Simulation summary

Calculations on La substituting for Ca in BaCaZnSe3 (Cmcm) (1 in 6) with r²SCAN yield a substitution energy of 0.49 eV.
With r²SCAN+rVV10, we obtain for Ti3Ir2NiSi3 (P-62m, #189) a density of states within about 0.4 eV of the Fermi level of 0.649 states/eV per atom.
With GGA-PBEsol, we obtain for a slab cut parallel to the (100) plane of NbNiAs (ca. 9 Å thick) a work function of 4.89 eV.
Calculations on the (10-11) surface of Li2TeF6 (P-31m) (9.6 Å film) with HSE yield an ionization energy of 7.99 eV.
With MS1, we obtain for Hf3Ir2Au3 (P-62m, #189) (remark: doubtful) a density of states within about 0.4 eV of the Fermi level of 0.467 states/eV per atom.
Calculations on a neutral vacant Sn site (Vac_Sn) (site 2 of 3) in Ni2InSn (Pmm2, #25) (supercell of 24 atoms) with r²SCAN yield a density of states within about 0.4 eV of the Fermi level of 0.513 states/eV per atom.
Calculations on CrPt5 (P4/mmm, #123) with HSE (remark: doubtful: the cells may differ in a second way, such as a distortion that only some of them made, so their differences needn't come from the stated change) yield a net magnetic moment of 0.32 μB/atom.
Calculations on NaCdAs (Pnma) with r²SCAN (remark: doubtful: the gap is so narrow that the bands may be crossed or inverted) yield a theoretical band gap of 0.09 eV.
With GGA-PBEsol, we obtain for the (010) facet of Ag2HgGeSe3Te (Cm, #8) (8.4 Å thick) a surface energy of 0.29 J/m2.
With PBEsol+DMFT, we obtain for Ga-site Cd (Cd_Ga) in Cr3GaN (R-3m, #166) (1/7 substitution) a largest lasting moment of a d shell in the paramagnet of 0.966 μB and a largest instantaneous moment of a d shell of 2.246 μB.
Calculations on a neutral vacant Ir site (Va_Ir) (site 2 of 4) in V2Ir9Ni (P4/mmm, #123) (pure-element reservoirs, 48-atom supercell) with mBEEF (remark: doubtful: it includes the strain energy of another functional's geometry) yield a formation energy of 3.48 eV.
With vdW-DF2, we obtain for Al-site Zn (Zn_Al) in 3R-AgAlO2 (1/7 substitution) (remark: doubtful: it includes the strain energy of another functional's geometry) a substitution energy of 5.74 eV.
With GGA-PBEsol, we obtain for As-site Sb (Sb_As) in Ca2ZnNAs (P4/mmm, #123) (1/6 substitution) a density of states within about 0.4 eV of the Fermi level of 0.110 states/eV per atom.
Calculations on Sc6Zn6Sn2Si (C2/m) with r²SCAN yield a mean distance from Sn to its 2 nearest neighbours of 2.737 Å and a mean distance from Si to its 2 nearest neighbours of 2.653 Å.
Calculations on In-site Mn (Mn_In) (6-fold site) in brownmillerite Sr2In2O5 (Ima2, #46) (1/8 substitution) with r²SCAN+rVV10 yield a net spin moment of the cell of 4 μB and a largest spin moment on one atom of 3.398 μB.
With rev-vdW-DF2, we obtain for a freestanding sheet of Ni2SnTe2 (P6_3/mmc, #194) (2 monolayers) a density of states within about 0.2 eV of the Fermi level of 0.633 states/eV per atom.